orthorhombic Cs2 O4 Sc1 Y1 (space group Cmc21); PBE; energy of formation -2.6 eV/atom
orthorhombic Ca2 Cl3 Cu1 K1 O2 (space group Pmma); r2SCAN; energy of formation -2.3 eV/atom
trigonal Br1 I1 Zr1 (space group P-3m1); r2SCAN+rVV10; energy of formation -1.2 eV/atom
rhombohedral Bi2 Ni3 Te2 (space group R-3c); r2SCAN; energy of formation 0.0 eV/atom
rhombohedral As2 N2 U3 (space group R-3m); r2SCAN; energy of formation -1.5 eV/atom
orthorhombic Fe1 Li1 Pt2 (space group Cmmm); r2SCAN; energy of formation -0.5 eV/atom
trigonal Cd1 Hg1 Se2 (space group P3221); r2SCAN; energy of formation -0.5 eV/atom
cubic Ag1 Al5 S8 (space group F-43m); PBEsol; energy of formation -1.0 eV/atom
rhombohedral F3 Pb1 Tl1 (space group R3c); PBE0; energy of formation -2.1 eV/atom
cubic As1 Be1 Cu1 (space group F-43m); r2SCAN; energy of formation 0.0 eV/atom
hexagonal Mo1 N2 Ta1 (space group P63/mmc); PBE; energy of formation -0.7 eV/atom
rhombohedral Be2 F7 Tl3 (space group R3m), ISPIN = 1; r2SCAN+rVV10; energy of formation -2.7 eV/atom
tetragonal Co1 Cr3 Pt4 (space group P4/mmm); PBE; energy of formation -0.2 eV/atom
Pr2NiMnO6 (space group P21/c); r2SCAN; energy of formation -2.8 eV/atom
trigonal Cu1 Fe2 Na1 O4 (space group P-3m1); r2SCAN+U; energy of formation -1.5 eV/atom
YBiO2I2 (space group P4mm); r2SCAN+rVV10; energy of formation -2.1 eV/atom
SiHF3 (space group R3m); optB86b-vdW; energy of formation -2.4 eV/atom
tetragonal Au1 Cu1 In2 Te4 (space group P-42m); r2SCAN+rVV10; energy of formation -0.3 eV/atom
α′-AlH3; r2SCAN; energy of formation -0.1 eV/atom; vs experiment: AlH3 (phase not stated): formation enthalpy = -11.4 kJ/mol (average value)
BaSrI4 (space group P21/c); HSEsol; energy of formation -2.0 eV/atom
Sr2YTaO6 (space group P21/c); HSE06; energy of formation -3.3 eV/atom
orthorhombic Cs2 Li1 P1 (space group Cmcm); r2SCAN; energy of formation -0.5 eV/atom
hexagonal Al1 F4 Rb1 (space group P-62m); r2SCAN+rVV10; energy of formation -3.7 eV/atom
Li4Tl2BiSb (space group R-3m); PBE; energy of formation -0.4 eV/atom
Ca2MgGe2 (space group P4/mbm); PBE; energy of formation -0.5 eV/atom
cubic C3 Th4 (space group Pm-3m); r2SCAN; energy of formation -0.3 eV/atom; vs experiment: ThC0.75 (alloy, Fm-3m): formation enthalpy = -16.6 kcal/mol (298 K, oxygen bomb calorimetry)
tetragonal Ba1 Br6 K2 (space group P4/mmm), ISPIN = 1; r2SCAN; energy of formation -1.6 eV/atom
trigonal As2 Cu1 La1 Zn1 (space group P3m1); r2SCAN+rVV10; energy of formation -0.8 eV/atom
orthorhombic Ba5 Hf4 O17 Zr2 (space group Cmmm); HSE06; energy of formation -3.4 eV/atom
cubic K2ReCl6; HSE06; energy of formation -1.5 eV/atom; vs experiment: formation enthalpy = -1312 kJ/mol, or -1.511 eV/atom (cubic, 298 K)
orthorhombic As2 Ca1 Fe4 (space group Cmmm); r2SCAN; energy of formation -0.3 eV/atom
Ca3Fe3O8 (space group P2/m); r2SCAN+U; energy of formation -2.3 eV/atom